Simulation summary

crystal	system	theory	remark	result
Si(100)-(2×1), with one H on each dimer atom	reaction Si-H* + InCl3 → Si-InCl2* + HCl (ligand exchange on a hydrogen-ended surface), 1.18 nm² cell	HSE06-D3(BJ)//r²SCAN+rVV10	its k-points omit Γ, so the gap may be too wide	computed pre-reaction bandgap of the thin slab with surface states included 2.12 eV; E_HOMO − E_vac of the slab before the reaction step -5.49 eV; pre-reaction slab LUMO (vs. vacuum) -3.37 eV
α-cristobalite SiO2(101) with 4.9 single silanols per nm²	reaction O-SiMe2Cl* + NH3 → O-SiMe2(NH2)* + HCl (co-reactant's ligand exchange; following O-H* + SiMe2Cl2 → O-SiMe2Cl* + HCl; the grafted Si is bonded to one O of the surface), 1.63 nm² cell	HSE06-D3(BJ)//r²SCAN+rVV10	-	computed pre-reaction bandgap of the thin slab with surface states included 7.33 eV; E_HOMO − E_vac of the slab before the reaction step -8.48 eV; pre-reaction slab LUMO (vs. vacuum) -1.14 eV; computed post-reaction bandgap of the thin slab with surface states included and any volatile product desorbed 6.55 eV; ε_HOMO of the product slab relative to the vacuum level after removal of any volatile product -7.60 eV; energy of the slab's lowest unoccupied state relative to the vacuum level after reaction and removal of any gas-phase product -1.05 eV
(0001) surface of β-Si3N4 covered with NH2 (6.0 nm⁻²) and NH (6.0 nm⁻²)	reaction N-SiHCl2* + H → N-SiCl2* + H2 (hydrogen abstraction by a radical; following N-H* + SiHCl3 → N-SiHCl2* + HCl; the grafted Si is bonded to one NH of the surface), 1.50 nm² cell	HSE06-D3(BJ)//r²SCAN+rVV10	-	computed pre-reaction bandgap of the thin slab with surface states included 4.51 eV; E_HOMO − E_vac of the slab before the reaction step -5.45 eV; pre-reaction slab LUMO (vs. vacuum) -0.94 eV; computed post-reaction bandgap of the thin slab with surface states included and any volatile product desorbed 2.59 eV; ε_HOMO of the product slab relative to the vacuum level after removal of any volatile product -5.51 eV; energy of the slab's lowest unoccupied state relative to the vacuum level after reaction and removal of any gas-phase product -2.92 eV
hydroxylated α-Al2O3(0001), with 15.3 bridging OH per nm²	reaction O-H* + (O)2Si(OEt)2* → (O)3Si(OEt)* + EtOH (later ligand exchange; following O-H* + Si(OEt)4 → O-Si(OEt)3* + EtOH and then O-H* + O-Si(OEt)3* → (O)2Si(OEt)2* + EtOH; the grafted Si is bonded to two O of the surface), 1.37 nm² cell	r²SCAN+rVV10	-	computed pre-reaction bandgap of the thin slab with surface states included 5.13 eV; computed post-reaction bandgap of the thin slab with surface states included and any volatile product desorbed 5.28 eV